4H-SiC, v_Si–C_Si pair, 4H polytype, charge -3, spin 1/2, on the hexagonal site of Si and the quasi-cubic site of Si, about Cs symmetry, nucleus: C with 4 Si at 1.87 to 1.91 Å, 2.91 Å from the atom with the most spin, mean of 2 alike | PBEsol on HSE06 geometries | isotropic ¹³C hyperfine coupling a: 21.1 MHz | axial ¹³C hyperfine coupling b (A∥ = a + 2b): 3.48 MHz | net spin on the atom (in its Voronoi cell): 0.034 electrons